Calculated properties

gaseous InMe2(OCH2CF3) by PBE0-D3(BJ) → R(In-C), central atom-ligand 2.138 Å, R(In-O), central atom-ligand 2.038 Å, q_IAO of the central In 1.12 e, QTAIM charge on the central In 1.40 e
a free-standing (011) film of 6 cation layers cut from polar orthorhombic (Pca21) Hf0.5Zr0.5O2, polar axis c, Hf and Zr in alternate planes, with 3 H2O taken up on each face and 1 × (H⁺ taken off on the positive face and H⁺ added on the negative face) per 37 Å² cell by r²SCAN+rVV10 (remark: not checked against measurements) → specific surface energy (mean of both faces, relative to the crystal and free H2O at 0 K) -0.10 J/m^2, energy measured from the monoclinic (P21/c) bulk and a reservoir of free H₂O at 0 K 0.5 meV per cation, energy of the parent bulk crystal relative to the bulk monoclinic (P21/c) phase 38.7 meV per cation, cumulative H₂O adsorption energy per cell on the initially bare film (negative if energetically favoured) -10.339 eV
thermal ALD of RuAl on Al-terminated RuAl(100) from RuH2(PF3)4, then Al(CH3)3, doses: 10 Pa for 2 s then 100 Pa for 10 s, with 5 s purges by a mean-field microkinetic model on rev-vdW-DF2 (worse than guessing on published processes) (remark: this model missed its lab check; growth from the precursor alone may be false; no growth of RuAl, with solid RuP2 favoured; that may be false, as this functional puts deposition too far uphill) → net growth per cycle (GPC) of Al at 200 °C 0.00 atoms/nm², net growth per cycle (GPC) of Ru at 200 °C 0.00 atoms/nm²
H interstitial in amorphous In-Ga-Zn-O (In:Ga:Zn = 1:3:6) by HISS (remark: a learned potential made the glass; not checked against measurements; in r2SCAN it would probably ionise first at some sites) → SD over sites of the lowest one-hop barrier, H moving among the metal atoms, q = -1 0.43 eV